Formula & System & Functional & Shortest Ar–Se separation, defect charge 0 [Å] \\
\hline
2H-WSe$_2$ & interstitial argon & DD-RSH-CAM & 2.76 \\